Calculated properties

Crystal; Symmetry; Case; Theory; Remark; Principal component of A(⁶⁷Zn) with the smallest absolute value [MHz]; ⁶⁷Zn HFC tensor eigenvalue of intermediate magnitude [MHz]; ⁶⁷Zn principal hyperfine coupling constant (largest in magnitude) [MHz]
zinc monoxide (ZnO); -; gallium incorporated on the zinc sublattice paired with a vacant zinc site, charge 0, spin 1/2, about C1 symmetry, nucleus: Zn with 4 O at 1.94 to 2.00 Å, 2.0 Å from the atom with the most spin; HSE06; the isotropic part lacks core polarization; -16.8; -17.7; -22.6
indium gallium zinc oxide (InGaZnO4); #10; gallium–oxygen divacancy, Ga and Zn ordered in rows, charge 0, spin 1/2, on the O site with 2 Ga and 2 Zn at a mean 1.99 Å, about C1 symmetry, nucleus: Zn with 4 O at 1.91 to 2.00 Å, 2.34 Å from the atom with the most spin; HSE06; the isotropic part lacks core polarization; -18.2; -26.2; -27.5